rhombohedral Hf₃V₈In (R3m, No. 160) | r²SCAN | d ln μ/d ln V of the magnetic moment μ: 4.11 | bulk modulus: 112 GPa